DFT results

Calculations on a Zn atom (bonded to 4 O; 2.36 Å from the defect) at interstitial H (charge -1; as a hydroxyl; nearest metals Zn at 2.4 Å, Ga at 2.4 Å, Ga at 2.5 Å, Ga at 2.6 Å and In at 2.7 Å) in InGaZnO4 in a low-density amorphous state at 5.53 g/cm³ with r2SCAN (remark: not checked against measurements; a learned potential made the glass; metals trap two of the electrons, and in HSE06 such forms are almost never as stable as charge +1; includes a lasting rearrangement of the glass; without the cell's charged background, about 0.2 eV higher per unit of positive charge; with the core hole its sign may differ) yield an initial-state ΔBE(Zn 1s) vs. the Zn mean in the defect-free film of 0.09 eV and an initial-state zinc 1s core-electron binding energy minus that of the same atom without the defect of -0.28 eV.